Calculated properties

low-density amorphous structure of InGaZnO4 at 4.75 grams per cubic centimetre, O atom (bonded to 2 In and 1 Zn at 1.97 to 2.20 Å), no defects, quench #1; r²SCAN (remark: such values missed their lab check; a learned potential made the glass); nuclear quadrupole coupling constant C_Q of ¹⁷O 5.94 MHz; asymmetry ηQ of the quadrupole coupling tensor 0.21